With r²SCAN, we obtain for monoclinic Y3IrGa3 in C2/m, no. 12 a CIELAB lightness of 73, a CIE 1976 a* coordinate of -1, a b* of 3 and a chroma (C*_ab) of 3. Calculations on TiCuSn in P63mc with r²SCAN yield an electronic DOS at the Fermi energy of 0.39 per eV per atom. Calculations on tetragonal Ca2Ag4GaAl3 in P-4m2, no. 115 with r²SCAN yield a Re(ε) at 633 nm of -18 and an imaginary part of the dielectric constant at a wavelength of 633 nm of 13. Calculations on tetragonal Ta4Nb4Au in I4/mmm, no. 139 with r²SCAN yield a CIELAB lightness of 81, a CIE 1976 a* coordinate of 1, a b* of 5 and a chroma (C*_ab) of 5. Calculations on orthorhombic Tb3Ru4Si12 in Cmce, no. 64 with r²SCAN yield a ρλ product along the least favorable axis of 53.3 ×10⁻¹⁶ Ω m². With r²SCAN, we obtain for Hf5Rh4Pd in P4/mmm an electronic DOS at the Fermi energy of 0.71 per eV per atom. With r²SCAN, we obtain for tetragonal Ca2Rh5GeSi2 in P4/mbm, no. 127 a reflectivity at 450 nm of 45 %, a reflectivity at 550 nm of 52 %, a reflectivity at 633 nm of 54 % and a reflectivity at 650 nm of 55 %. With r²SCAN+U+rVV10 shifted to the HSE06 gap, we obtain for monoclinic CsTi2Cl7 in P21/m, no. 11 a n (λ = 589 nm, E at 30° to a) of 1.82, a n (λ = 589 nm, E at 31° to c) of 1.94 and a real part of the refractive index for E ∥ b at 589 nm of 1.96.